First-principles data

r2SCAN predicts that orthorhombic BeCo2CaB2 [Cmmm, #65] has a volume per atom of 10.5 Å^3/atom.
r2SCAN gives tetragonal Fe2SrNaO6 [P4/mmm, #123] a ΔHf of -1.82 eV/atom.
r²SCAN+rVV10 gives Ba4SnSbI [Imma] a ΔHf of -1.10 eV/atom.
r²SCAN+rVV10 gives MnNiBe2P [P4/nmm] a theoretical density of 5.13 g/cc, an energy relative to competing phases of 107 meV per atom, a cohesive energy per atom of 4.28 eV/atom and an electronic DOS g(EF) of 0.19 per eV per atom.
r²SCAN+U predicts that monoclinic Ti3Fe3O10 [Cm, #8] has a theoretical minimum direct energy gap of 1.33 eV.
PBE gives orthorhombic Be4SiN4 [Pmma, #51] a total magnetic moment per atom of 0.00 μ_B/atom.
r2SCAN gives rhombohedral NbBiBa2O6 [R-3, #148] a theoretical density of 7.08 g/cc, an energy relative to competing phases of 22 meV per atom and a cohesive energy per atom of 5.68 eV/atom.
HSE06 predicts that monoclinic As2SeS2 [C2, #5] has a theoretical minimum direct energy gap of 1.91 eV.